Calculated properties

[HSE06 hybrid DFT] hafnium(IV) oxide (HfO₂) [Pca2₁, no. 29], W replacing Hf, charge +1, spin 1/2, about C1 symmetry, nucleus: Hf with 7 O at 2.03 to 2.26 Å, 3.48 Å from the atom with the most spin (remark: hardly checked against measurements for such a metal; the electron may be partly the host's own; the isotropic part lacks core polarization): smallest-magnitude principal value of the ¹⁷⁷Hf hyperfine tensor = 8.14 MHz, ¹⁷⁷Hf HFC principal value Aii (second largest in magnitude) = 8.67 MHz, largest-magnitude principal value of the ¹⁷⁷Hf hyperfine tensor = 9.60 MHz
[DFT (PBEsol)] α-cristobalite SiO2(101) with 4.9 single silanols per nm², band of the rock of CH3 bonded to Ga (mixed with the motion of the slab's own bonds; 4 modes per cell) at the reacting site after the step O-SiMe3* + GaMe3 → O-GaMe2* + SiMe4 (earlier: SiMe3(NMe2) binds at O-H and loses NMe2 as HNMe2), 1.6 nm² cell (remark: such values missed their lab check in r2SCAN+rVV10; the product may have lower forms; less sure, as it couples to atoms that were held): harmonic band position averaged over modes with intensities as weights = 718 cm^-1